{"formula": "Au₂Pd₂W", "sg": "Cm", "xc": "DFT-PBEsol", "mean atomic volume [Å³ per atom]": 15.5}
{"formula": "Ge₃NO₄F₃", "sg": "R3", "xc": "r2SCAN+rVV10", "R at 589 nm [%]": 11.45, "n at 589 nm": 2.022, "extinction coefficient at 589 nm": 0.020, "n at 193 nm": 1.817, "extinction coefficient at 193 nm": 0.687}
{"formula": "MnLiPO₅", "sg": "P1̄", "case": "neutral missing manganese atom (site 2 of 2), 32-atom supercell", "xc": "DFT-HSE06", "remark": "doubtful", "average outward displacement of the defect's nearest neighbors [Å]": 0.179, "largest atomic shift in the host crystal [Å]": 1.479}
{"formula": "Hf3Fe8Ga", "sg": "Cm", "case": "neutral Fe-on-Hf antisite (next to 12 Fe, 3 Ga and 1 Hf), 36-atom cell", "xc": "vdW-DF2", "DOS within ~0.4 eV of EF [states/eV per atom]": 0.983, "electron spin polarization in an energy window around EF [%]": -9.67, "total spin moment ms of the cell [Bohr magnetons]": 37.11, "maximum atom-resolved spin moment [Bohr magnetons]": 2.589}
{"formula": "SnAg₂BeS₄", "sg": "I4̄2m", "case": "(1 0 0) surface, thickness t = 13.1 Å", "xc": "DFT-r2SCAN", "E_surf [J m⁻²]": 0.76}
{"formula": "InPt₂Gd", "sg": "P6₃/mmc", "xc": "DFT-r2SCAN", "total magnetic moment per atom [μ_B/atom]": 1.82}
{"formula": "cubic Laves phase Co₂Ti", "case": "iridium at the cobalt position, 1 out of 16", "xc": "SOGGA", "substitutional energy [eV]": -0.33}
{"formula": "Ga₂In₃AsSb₄", "sg": "C2", "case": "cadmium at the gallium position (site 2 of 2), 1 out of 6", "xc": "DFT-HSE06", "calculated HOMO-LUMO gap [eV]": 0.000}
{"formula": "Mn2Rh3Ge", "sg": "P-3m1", "case": "(11-20) surface, 8.5 Å film", "xc": "WC", "DOS within ~0.2 eV of EF [states/eV per atom]": 0.810, "electron spin polarization in an energy window around EF [%]": 24.11, "maximum atom-resolved spin moment [Bohr magnetons]": 4.083}
{"formula": "SnAg₂Se₃", "sg": "Imm2", "case": "(0 1 0) surface, thickness t = 18.9 Å", "xc": "HLE17", "ionization potential [eV]": 6.43}
{"formula": "Sc3GaO6", "sg": "Cmc21", "case": "neutral O vacancy (site 3 of 4), 40-atom cell, from the pure elements", "xc": "DFT-PBEsol", "formation energy [eV]": 6.25}
{"formula": "Hf5ZrZn2O2", "sg": "Amm2", "xc": "DFT-r2SCAN", "mean atomic volume [Å³ per atom]": 16.3}
{"formula": "Ga₂Nb₂Hf", "sg": "P4/mbm", "case": "(1 0 0) surface, thickness t = 17.5 Å", "xc": "DFT-r2SCAN", "E_surf [J m⁻²]": 2.64}
{"formula": "Pt₃Fe₂", "sg": "Fdd2", "case": "(1 0 0) surface, thickness t = 6.9 Å", "xc": "DFT-r2SCAN", "electron work function [eV]": 5.16}
{"formula": "SnVS₂Se₂", "sg": "Pm", "case": "nanosheet, 2-layer slab", "xc": "rev-vdW-DF2", "DOS within ~0.2 eV of EF [states/eV per atom]": 0.453, "maximum atom-resolved spin moment [Bohr magnetons]": 0.789}
{"formula": "In₅MnLa", "sg": "P4/mmm", "case": "cadmium at the indium position (12-fold site), 1 out of 20", "xc": "DFT-HSE06", "DOS within ~0.4 eV of EF [states/eV per atom]": 0.400, "electron spin polarization in an energy window around EF [%]": -7.36, "total spin moment ms of the cell [Bohr magnetons]": 15.14, "maximum atom-resolved spin moment [Bohr magnetons]": 4.124}
{"formula": "Ag₃Te", "sg": "P6₃/mmc", "xc": "WC", "calculated band gap Eg [eV]": 0.00}
{"formula": "Ga₃Cu₄PtY₂", "sg": "P4̄m2", "case": "lanthanum at the yttrium position, 1 out of 8", "xc": "r2SCAN+SOC", "remark": "doubtful: it includes the strain energy of another functional's geometry", "substitutional energy [eV]": 0.14}
{"formula": "Ba2CPNBr2", "sg": "Cm", "xc": "DFT-r2SCAN", "mass per unit volume [g/cc]": 3.802, "mean nearest-neighbor separation [Å]": 2.371, "a [Å]": 9.687, "length of lattice vector b [Å]": 5.119, "unit-cell edge length c [Å]": 8.795, "conventional unit cell angle β [deg]": 100.2}
{"formula": "MoK₃O₃F₃", "sg": "R3", "case": "tantalum at the molybdenum position, Ta doping level: 25%", "xc": "TM", "total spin moment ms of the cell [Bohr magnetons]": 0.999, "maximum atom-resolved spin moment [Bohr magnetons]": 0.287}
{"formula": "Al₃Ga₂P₄As", "sg": "Imm2", "xc": "rSCAN", "remark": "doubtful", "me* [m_0]": 0.37}
{"formula": "Ir₃Ba₂O₉", "sg": "I23", "case": "nitrogen at the oxygen position (site 1 of 2), 1 out of 18", "xc": "DFT-r2SCAN", "a [Å]": 9.453, "mean dopant-site bond length (CN = 2) [Å]": 1.831, "ΔV/V (per-atom volumes) [%]": 0.040}
{"formula": "GdSr₂O₄", "sg": "Pbam", "case": "(1 0 0) surface, thickness t = 12.2 Å", "xc": "DFT-r2SCAN", "E_surf [J m⁻²]": 1.29}
{"formula": "NiZn2Al6", "sg": "P-62m", "case": "(10-10) surface, 6.0 Å film", "xc": "DFT-r2SCAN", "DOS within ~0.2 eV of EF [states/eV per atom]": 0.355}
{"formula": "ZnNiY₂", "sg": "Fm3̄m", "xc": "vdW-DF2", "DOS within ~0.4 eV of EF [states/eV per atom]": 0.778, "shear modulus (VRH average) [GPa]": 29.74, "polycrystalline Young's modulus (Hill) [GPa]": 77.56, "single-crystal elastic constant C11 [GPa]": 111.8, "single-crystal elastic constant C12 [GPa]": 43.14, "single-crystal elastic constant C44 [GPa]": 27.01}
{"formula": "GaNi₂Sc₃", "sg": "P4/mmm", "xc": "DFT-HSE06", "DOS within ~0.2 eV of EF [states/eV per atom]": 0.450}
{"formula": "Ba5Ga2Sb", "sg": "Fmmm", "case": "neutral Ba vacancy (site 1 of 3), 32-atom cell", "xc": "r2SCAN+SOC", "DOS within ~0.4 eV of EF [states/eV per atom]": 0.873}
{"formula": "TaPd3", "sg": "P63/mmc", "case": "(10-11) surface, 13.2 Å film", "xc": "DFT-HSE06", "electron work function [eV]": 4.16}
{"formula": "BSe", "case": "gallium at the boron position in a sheet, 1 out of 32", "xc": "PBEsol+D3", "ionization potential [eV]": 5.63}
{"formula": "InTiF5", "sg": "Imm2", "xc": "DFT-PBEsol", "mean atomic volume [Å³ per atom]": 18.8}
{"formula": "β-Cu₃Ti", "xc": "rev-vdW-DF2", "DOS within ~0.2 eV of EF [states/eV per atom]": 0.684}
{"formula": "La3Ni2Si3", "sg": "Cmcm", "case": "(110) surface, 7.6 Å film", "xc": "DFT (LDA)", "calculated band gap Eg [eV]": 0.00}